w-AlN, C–O defect pair (C<sub>N</sub>–O<sub>N</sub>), charge +1, spin 1/2, about C1 symmetry, nucleus: N with 4 Al at 1.86 to 1.94 Å, 3.08 Å from the atom with the most spin
functional: hybrid DFT (HSE06)
principal component of A(¹⁴N) with the smallest absolute value: 3.41 MHz
¹⁴N principal hyperfine coupling constant (middle by magnitude): 3.45 MHz
largest-magnitude principal value of the ¹⁴N hyperfine tensor: 12.2 MHz
part of the ¹⁴N hyperfine constant a<sub>iso</sub> due to core-electron spin polarization: -2.75 MHz